Simulation summary

Q: What does HSE06 ΔSCF on r²SCAN geometries give for the O atom (of those within 4 Å) whose 1s level changes most at an O vacancy (charge 0) in glassy Ga2O3 (remark: not checked against measurements; a learned potential made the glass; some sites include a lasting rearrangement of the glass)?
A: The core-level O 1s binding-energy shift (relative to its element's mean in the defect-free film, mean over 17 sites) is 0.00 eV, the core-level O 1s binding-energy shift (relative to its element's mean in the defect-free film, lowest of 17 sites) is -0.94 eV, the core-level O 1s binding-energy shift (relative to its element's mean in the defect-free film, highest of 17 sites) is 0.75 eV, the scatter (1σ) of the core-level O 1s binding-energy shift (over 17 sites) is 0.59 eV, the core-level O 1s binding-energy shift (relative to its element's mean in the defect-free film, mean over the 12 sites where it's bonded to 3 Ga) is 0.03 eV and the core-level O 1s binding-energy shift (relative to its element's mean in the defect-free film, mean over the 3 sites where it's bonded to 4 Ga) is 0.46 eV.